Formula	Functional	Electron barrier [eV]	Work of separation [J/m²]	Fermi level's depth in the slab's own bands [eV]	Log10 of the p-type contact resistivity [Ω cm²]
NiSi$_{2}$–Si junction (A orientation, doping density 3 × 10²⁰ cm⁻³, Sb fraction 1/3 in plane 2)	LDA	-0.131	2.50	0.13	-8.35